Calculated properties

DFT-PBE gives Mg5ZnO6 (magnesium zinc oxide) (P31m, #157) an a-axis length of 5.719 Å, a lattice constant c of 5.165 Å, a calculated density of 3.211 g/cm^3, a mean distance to the closest neighbouring atom of 1.988 Å, a shortest Mg nearest-neighbour distance of 1.983 Å and a first-shell Mg bond distance (max.) of 2.003 Å.